Calculated properties

Formula; Symmetry; System; Functional; Result
CH3Cl3Sn; Pnma; +3.6% shear strain between [001] and [010]; DFT-LDA; computed energy gap 3.54 eV
Fe2Pt7; P-62m; -; optPBE-vdW; "DOS near E_F (about ±0.2 eV) 0.776 states/eV per atom; spin polarisation near the Fermi level -16.20 %; max. atomic spin moment m_s 3.109 Bohr magnetons"